DFT results

## Cd2Sn2P3As (C2)
DFT (r2SCAN) results
formation energy: -0.2 eV atom⁻¹

## titanium niobium cobalt silicide TiNb3Co4Si4 (Pm)
DFT (PBEsol) results
formation energy: -0.3 eV atom⁻¹

## ordered Hf0.5Zr0.5N (P-6m2)
DFT-LDA results
formation energy: -2.2 eV atom⁻¹

## hafnium titanium molybdenum nitride HfTiMo2N2 (Imma)
AM05 results
remark: doubtful: it includes the strain energy of another functional's geometry
formation energy: -1.3 eV atom⁻¹

## LaY3Ru4Pb4Si4 (Cm)
DFT (PBEsol) results
formation energy: -0.6 eV atom⁻¹

## iron nitride Fe8N (I4/mmm)
DFT (PBEsol) results
formation energy: -0.1 eV atom⁻¹
lab value: Fe8N (phase not stated): formation enthalpy -11.286 kJ/mol (298 K)

## strontium iridium ruthenium oxide Sr4IrRuO8 (Cmmm)
MS-B86bl results
remark: doubtful: it includes the strain energy of another functional's geometry
formation energy: -1.9 eV atom⁻¹

## Ti-Mo-Ni compound Ti2MoNi (P4/mmm)
SevenNet-l3i5 (machine-learned potential) results
formation energy: -0.4 eV atom⁻¹

## palladium bismuth arsenide Pd4BiAs3 (Imm2)
optB88-vdW results
remark: doubtful: it includes the strain energy of another functional's geometry
formation energy: -0.2 eV atom⁻¹

## Pt6In8Si (R-3)
DFT (r2SCAN) results
formation energy: -0.6 eV atom⁻¹

## palladium indium antimonide Pd2InSb (P21/c)
N12 results
remark: doubtful: it includes the strain energy of another functional's geometry
formation energy: -0.5 eV atom⁻¹

## barium gallium tin antimonide BaGaSnSb3 (P21/m)
PET-OMAD-S (machine-learned potential) results
remark: doubtful: it relaxed to a cell whose proportions differ from the given one's by over 8%
formation energy: -0.3 eV atom⁻¹